Computed values

Crystal & Method & Remark & Binding energy (at its deepest site, against the free atom, positive if bound) [eV] & Energy relative to bulk Ru (at its deepest site) [eV] & Energy relative to an adatom on the pristine sheet (at its deepest site) [eV] \\
\hline
single Ru atom on freestanding monolayer h-BN with a tetravacancy (one N and its three nearest neighbours missing) & r²SCAN+rVV10 & this method missed its lab check & 8.73 & -2.06 & -7.84 \\